Computed values

formula & case & theory & remark & result \\
\hline
first transition state in the aqueous cleavage of the Si-H bond of Si(SiH3)3-H (a cluster model of silicon) by OH⁻ & 4 further explicit waters, etchant at 1 mol/L, associative path; at this point: Si-O forms & ωB97M-V/SMD//B3LYP-D4 & - & Si-H Wiberg bond order (bond to the leaving group) 0.81; intrinsic atomic orbital charge on the central Si 0.12 e; intrinsic atomic orbital charge on the leaving H -0.23 e; Si-O Wiberg bond order (forming bond) 0.18 \\
first transition state in the aqueous cleavage of the Si-H bond of Si(OSiH3)2(SiH3)-H (a cluster model of silicon's native oxide) by water (helped by H3PO4) & 3 further explicit waters, etchant at 1 mol/L, associative path; at this point: Si-O forms and 2 H transfers & ωB97M-V/SMD//B3LYP-D4 & - & Si-H Wiberg bond order (bond to the leaving group) 0.84; intrinsic atomic orbital charge on the central Si 1.21 e; intrinsic atomic orbital charge on the leaving H -0.22 e; Si-O Wiberg bond order (forming bond) 0.51 \\
transition state in the aqueous oxidation of the Si-H bond of SiH3-H by H2SO5 & 3 further explicit waters, etchant at 1 mol/L, its parts already together, one-step oxidation; at this point: Si-O forms, H-O forms, Si-H breaks, O-O breaks and 2 H transfers & ωB97M-V/SMD//B3LYP-D4 & probably too high, as this functional overestimates saddles with a long O-O bond & Si-H Wiberg bond order (bond to the leaving group) 0.59; intrinsic atomic orbital charge on the central Si 0.68 e; intrinsic atomic orbital charge on the leaving H -0.01 e; Si-O Wiberg bond order (forming bond) 0.12 \\
first intermediate in the aqueous cleavage of the Si-H bond of Si(OSiH3)(SiH3)2-H (a cluster model of silicon's native oxide) by OH⁻ with N(CH3)4⁺ & 3 further explicit waters, etchant at 1 mol/L, its parts already together, associative path; at this point: adduct & ωB97M-V/SMD//B3LYP-D4 & - & Si-H Wiberg bond order (bond to the leaving group) 0.90; intrinsic atomic orbital charge on the central Si 0.71 e; intrinsic atomic orbital charge on the leaving H -0.17 e \\